{"compound": "α-Al2O3(0001) hydroxylated to 15.3 bridging OH/nm²", "system": "reaction O-H* + O-Mg(OH)* → (O)2Mg* + H2O (condensation; following O-H* + MgCp2 → O-Mg(C5H5)* + CpH and then O-Mg(C5H5)* + H2O → O-Mg(OH)* + CpH; the grafted Mg is bonded to one O and two OH of the surface), lateral cell size 1.37 nm²", "method": "r2SCAN+rVV10", "TS bond length of the new H-O bond [Å]": 1.14, "TS bond length of the scissile O-H bond [Å]": 1.33, "TS bond length of the scissile Mg-O bond [Å]": 2.02, "lower bound on the imaginary barrier frequency ω‡ [cm⁻¹]": 377}